DFT results

formula, symmetry, system, functional, work function φ [eV]
rhombohedral Zr2NiAl3, #166, (02-21)-oriented surface, DFT-r2SCAN, 3.94
trigonal Nb2W3Mo4, #164, (11-21)-oriented surface, DFT-r2SCAN, 4.16
cubic Nb6OsPd, #200, (321)-oriented surface, DFT-r2SCAN, 3.85
tetragonal NbAu, #129, (101)-oriented surface, DFT-r2SCAN, 4.18